When La2IrAgAl (P21/m) is calculated with r²SCAN, the resistivity × MFP, worst axis is 28.4 ×10⁻¹⁶ Ω m².
We ran r²SCAN on Ag5Zn (R-3c) and found that its resistivity × MFP, worst axis is 10.3 ×10⁻¹⁶ Ω m².